Calculated properties

an O vacancy with added 2 F near the interface of amorphous Al2O3 on SnO(001) (distance from interface 1 into the SnO: 2.7 Å) was studied in HISS (remark: one site in one model; shallow levels aren't counted; its depth differs with its charge), where its stable charge state q for E_F anywhere in the SnO band gap equals 0.00 e.